Computed values

Crystal; Space group; System; Theory; Remark; Result
BaIrAl4Si2; P4/mmm; -; r²SCAN; -; V/N 19.2 Å³ per atom
tin sesquiselenide (Sn2Se3); #166; -; r2SCAN+rVV10; -; calculated electronic band gap 0.00 eV
BaPa2O6; Pnma; -; r²SCAN; -; "G 44 GPa; elastic modulus (E) 115 GPa"
BiCuOI2; #160; -; HSE06+D3; -; V/N 24.6 Å³ per atom
KZr6C4Te4; #10; -; r2SCAN+rVV10; -; magnetic moment 0.00 μ_B/atom
CaMnAlO4; #62; -; r²SCAN; -; E_f -2.85 eV/atom
LaCeN2; #166; -; r²SCAN; the magnetic order is undecided; magnetic moment 0.00 μ_B/atom
(001) orthorhombic perovskite lanthanum gallate surface; -; -; r²SCAN; -; surface energy γ 1.35 J/m^2
Mn2CoSn; #44; -; r²SCAN; -; calculated electronic band gap 0.00 eV
Li2HfWO6; R3; -; r2SCAN+U; -; B_0 129 GPa
TlGa8Al7As16; #121; -; HSE; -; calculated electronic band gap 1.65 eV
Y2MgAs2Te; #129; -; r2SCAN+rVV10; -; E_f -1.53 eV/atom
ScGa3; P63/mmc; (0001) surface; r²SCAN; -; surface energy γ 1.00 J/m^2
YSc2O4; #63; -; r²SCAN; -; "calculated density 4.85 g/cm^3; energy above the lowest-energy combination of other phases 32 meV atom⁻¹; Fermi-level density of states 0.14 per eV per atom"
ordered Mg0.25Zn0.75O; #8; -; r²SCAN; -; magnetic moment 0.00 μ_B/atom
MgBeTe2; #33; -; HSE; -; calculated electronic band gap 3.26 eV